vdW-DF run on orthorhombic SrLaIr [Cmcm] finished: heat of formation = -0.52 eV per atom
rVV10 run on cubic ZnAg3 [Pm-3m] finished: heat of formation = -0.02 eV per atom
MACE-MPA-0+D3(BJ) (machine-learned potential) run on monoclinic SnWMoS6 [Cm] finished: heat of formation = -0.63 eV per atom
PET-OMAD-S+D3(BJ) (machine-learned potential) run on triclinic MgCd4Se4S [P1] finished: heat of formation = -0.66 eV per atom
PBEsol run on orthorhombic BaCaBi2O4I2 [Amm2] finished: heat of formation = -1.93 eV per atom
MACE-MPA-0 (machine-learned potential) run on Mn2SiSe4 [Cmmm] finished: heat of formation = -0.40 eV per atom
PBEsol run on InAlGa3PAs4 [Cm] finished: heat of formation = -0.32 eV per atom
vdW-DF2 run on LaTi3 [P-6m2] finished: heat of formation = 0.32 eV per atom
MACE-MPA-0 (machine-learned potential) run on rhombohedral Ag2PbSe2O8 [R-3m] finished: heat of formation = -0.78 eV per atom
r2SCAN+rVV10 run on tetragonal Pt2CoAl [P4/mmm] finished: heat of formation = -0.61 eV per atom
LDA run on D022 NbAl3 [I4/mmm] finished: heat of formation = -0.44 eV per atom
PET-OMat-S (machine-learned potential) run on monoclinic Ca2Pd2Ru2Si3Ge [C2] finished: heat of formation = -0.72 eV per atom